First-principles data

When one P atom filling a monovacancy 1.8 Å beneath the Rh(100) surface is calculated with rev-vdW-DF2 (remark: metastable, as the impurity lies lower away from the site), the signed vertical distance of P above the clean slab's top atoms is -1.15 Å, the deviation of the phosphorus atom from the regular lattice position is 0.68 Å, the distance between P and the closest Rh atom is 2.30 Å, the q_Bader(P) is 0.21 e and the maximum host-atom displacement is 0.10 Å.
We ran PBEsol on substitutional S on the Al sublattice at the Σ5 (310)/[001] STGB in θ-CuAl₂ (one impurity atom per 0.91 nm²) (remark: not checked against measurements) and found that its change in ideal work of separation per segregant atom, Rice-Wang thermodynamic model, segregant at its most favourable site on either fracture surface (negative if embrittling) is -0.90 eV.
When a neutral H atom interacting with a neutral Os atom in vacuum (lowest state found, referenced to the free atoms) is calculated with scalar-relativistic Hartree-Fock (remark: not checked against measurements), the interaction energy ΔE_int at 0.3 Å is 509.8 eV, the interaction energy ΔE_int at 0.35 Å is 351.4 eV and the interaction energy ΔE_int at 0.4 Å is 250.0 eV.
We ran r²SCAN+rVV10 on the reaction BuSH → SBu* + H* (by S-H scission; BuSH = butanethiol) on amorphous HfO₂ with 6.7×10¹⁴ OH/cm² (1.19 nm² supercell) (remark: one patch of a glass that a learned potential made; the product is barely a minimum) and found that its length of the new H-O bond in the product is 1.10 Å and its length of the new S-Hf bond in the product is 2.68 Å.
We ran optB88-vdW//r²SCAN+rVV10 on the reaction Ru(dmbd)(CO)3 → Ru(dmbd)(CO)2* + CO* (Ru(dmbd)(CO)3 = tricarbonyl(2,3-dimethylbutadiene)ruthenium) at a full inhibitor layer of pyridine (bound by pyridine → C5H4N* + ½ H2; 4.7 per nm²), less one molecule per cell, on Cu (111), bare (1.48 nm² supercell) (remark: not checked against measurements) and found that its reaction energy from the separated reactants to the adsorbed products is -0.31 eV.
When LaCu₂Si₂ in I4/mmm, tetragonal (r2SCAN lattice parameters and atomic positions) is calculated with r2SCAN, the ⟨vF⟩ is 7.83 ×10⁵ m/s.
When an additional molybdenum atom in the amorphous AlN matrix (charge 0 e, most stable site in each amorphous cell, cell-averaged) is calculated with r2SCAN (remark: not checked against measurements; a learned potential made the glass), the solution energy relative to bulk Mo is 3.50 eV and the solution energy (atomic Mo reference) is -2.12 eV.
We ran PBEsol on wurtzite Al0.75Sc0.25N with Si on 6.25% of the cation sites and compensating vacancies on 2.08% of the cation sites ((0001) film at -2% biaxial strain, one quasi-random Al32Sc12Si3N48 cell, single domain) (remark: not checked against measurements) and found that its stiffness matrix element C11 is 323 GPa, its stiffness matrix element C12 is 159 GPa, its stiffness matrix element C13 is 120 GPa, its stiffness matrix element C33 is 266 GPa and its stiffness matrix element C44 is 80 GPa.